trigonal zinc sulfide ZnS [P3m1, trigonal], (10-10)-oriented surface, Zn<sub>3</sub>S<sub>3</sub> termination above Zn<sub>3</sub>S<sub>3</sub>, from the bulk band edges by HSE -> ionisation energy 6.99 eV [experiment: ZnS (phase not stated): ionisation energy 7.5 eV]
Sr2SnS5 [P21212], (041) surface, ending in 2 S (out of SnS5) over Sr4S3, 2 S, SnS3 (out of SnS5) and Sn, from the bulk band edges by HSE -> ionisation energy 6.01 eV
orthorhombic MnSO<sub>4</sub> [Cmcm, orthorhombic], (011)-oriented surface, 2 O termination above 2 O and S, from the bulk band edges by r2SCAN+U -> ionisation energy 7.45 eV
monoclinic Ca<sub>3</sub>Si<sub>2</sub>P<sub>4</sub> [P2<sub>1</sub>/c, monoclinic], (010)-oriented surface, Ca<sub>2</sub>P termination above P, from the bulk band edges by HSE -> ionisation energy 4.65 eV
Pb3ZrTi2O9 [Pmm2], (010) surface, ending in half a plane of PbO over TiO2, PbO and ZrO2, from the bulk band edges by r²SCAN -> ionisation energy 5.32 eV
tetragonal NiSb<sub>2</sub>O<sub>6</sub> [P4<sub>2</sub>/mnm, tetragonal], (110)-oriented surface, 3 O termination above Ni<sub>2</sub>Sb<sub>4</sub>O<sub>6</sub>, from the bulk band edges by r2SCAN+U -> ionisation energy 8.38 eV
orthorhombic NaIO<sub>2</sub>F<sub>2</sub> [Cmcm, orthorhombic], (110)-oriented surface, a half layer of Na termination above F, from the bulk band edges by r²SCAN -> ionisation energy 7.20 eV
hexagonal copper chromium oxide CuCrO<sub>2</sub> [P6<sub>3</sub>/mmc, hexagonal], (10-11)-oriented surface, a half layer of O termination above a half layer of CuO, a half layer of Cr, a half layer of CuO, a half layer of O and Cr, from the bulk band edges by r2SCAN+U -> ionisation energy 5.30 eV